We ran r2SCAN on Nd3ON2(001) (space group Immm) and found that its surface energy is 0.97 J/m².

When Pt2Cu3 (space group I4/mmm) is calculated with r2SCAN, the bulk modulus is 202 GPa.

We ran r2SCAN+U on Tl2CuO4 (space group I41/a) and found that its shear modulus is 32 GPa and its Young's modulus is 86 GPa.

We ran r2SCAN+U on VWO4 (space group Cmmm) and found that its volume is 10.9 Å³ per atom.